First-principles data

1. COOH(ad) on a Ru(0001) slab preloaded with 1.3 C5H4Et groups per nm², 1.59 nm² cell: rev-vdW-DF2 (remark: this method missed its lab check on clean surfaces) formation energy referenced to gas-phase H2O, CH4 and H2 0.88 eV